DFT results

Q: What does hybrid DFT (HSE06) give for an interstitial H atom near the interface of an Al2O3 layer on Ge(001) (0.3 Å into the Ge from interface 2, the lower (001) face of Ge against Al2O3, bonded to 1 O at charge +1, bonded to 1 O at charge -1) (remark: one site in one model; one charge is only metastable; its rebonding leaves an atom further out short of a bond; the H stays a proton, with its electrons on the stack's own atoms; its depth differs with its charge; this method missed its lab check; includes rebonding)?
A: The vertical (Franck–Condon) transition level from charge state 0 to -1, above E_V of Ge is 0.32 eV, the reorganization energy in the final charge state, q = 0 → -1 is 1.78 eV and the ΔQ between the relaxed geometries of charge states 0 and -1 is 15.6 amu^½ Å.

Q: What does hybrid DFT (HSE06) give for oxygen vacancy near the interface of germanium (001) with GeO2 (z = 4.8 Å into a-GeO2 (z = 0 at interface 1), bonding neighbors: 2 Ge) (remark: one site in one model; one charge is only metastable; this method missed its lab check; includes rebonding)?
A: The vertical (Franck–Condon) transition level from charge state +1 to 0, above E_V of Ge is 0.87 eV, the reorganization energy in the final charge state, q = +1 → 0 is 1.28 eV and the ΔQ between the relaxed geometries of charge states +1 and 0 is 21.0 amu^½ Å.